## BeCdSSe in P3m1
MACE-MPA-0 (machine-learned potential) results
formation enthalpy: -0.58 eV/atom